* HfCp2Cl2 adsorbed on Ru(0001), with a full layer of H in fcc hollows, molecularly adsorbed at 0.99 per nm²: r²SCAN+rVV10 minimum non-bonding separation of adsorbate Cl from surface Ru 3.66 Å, maximum change in Hf–C bond length upon adsorption 0.024 Å, maximum change in Hf–Cl bond length upon adsorption 0.021 Å, largest Δd(C-C) on adsorption 0.013 Å